First-principles data

When the (001) surface of BaBe8As2P4 (space group Immm) is calculated with r2SCAN+rVV10, the surface energy is 0.83 J/m².
We ran DFT-r2SCAN on a (100)-oriented surface of Hf$_{2}$Al$_{3}$ (space group Fdd2) and found that its surface energy is 1.92 J/m².
When the (211) surface of La3Cu3Bi4 (space group I-43d) is calculated with DFT-r2SCAN (remark: may be polar), the surface energy is 0.93 J/m².
We ran DFT-r2SCAN on the (201) surface of BePt4S5 (space group P42/m) (remark: may be polar) and found that its surface energy is 0.94 J/m².
When a (0001)-oriented surface of ordered InSe$_{0.75}$S$_{0.25}$ (space group P6$_{3}$mc) is calculated with r2SCAN+rVV10, the surface energy is 0.13 J/m².
We ran r2SCAN+rVV10 on the (0001) surface of ilmenite-type TiSnO3 (space group R-3) and found that its surface energy is 0.13 J/m².
When the (201) surface of MnRhZr2Te2 (space group P-4m2) (no spin) is calculated with r2SCAN+rVV10 (remark: may be polar), the surface energy is 1.68 J/m².
When a (110)-oriented surface of In$_{3}$S$_{4}$ (space group Cmmm) is calculated with DFT-r2SCAN, the surface energy is 0.21 J/m².
We ran r2SCAN+rVV10 on a (0001) slab of Zn2CuLuTe4 (space group R3m, no. 160) (remark: may be polar) and found that its surface energy is 0.59 J/m².
When a (110)-oriented surface of ruthenium monoboride (RuB) (space group I4$_{1}$md) is calculated with DFT-r2SCAN, the surface energy is 2.70 J/m².
We ran DFT (LDA) on a (11-20)-oriented surface of Ba$_{2}$PbTaO$_{6}$ (space group R-3) and found that its surface energy is 0.56 J/m².
We ran DFT-PBEsol on the (10-12) surface of MoZn2 (space group P63/mmc) and found that its surface energy is 2.15 J/m².
When the (10-11) surface of Bi3ScS6 (space group R-3) is calculated with r2SCAN+rVV10, the surface energy is 0.48 J/m².
When the (10-10) surface of YZrPd6 (space group P63/mmc) is calculated with DFT-r2SCAN, the surface energy is 1.76 J/m².
When a (31-2)-oriented surface of Cs$_{5}$RbIn$_{2}$Bi$_{2}$As$_{2}$ (space group C2/m) is calculated with r2SCAN+rVV10, the surface energy is 0.27 J/m².
We ran r2SCAN+rVV10 on a (102)-oriented surface of CdIn$_{2}$SiAs$_{4}$ (space group I-42m) and found that its surface energy is 0.73 J/m².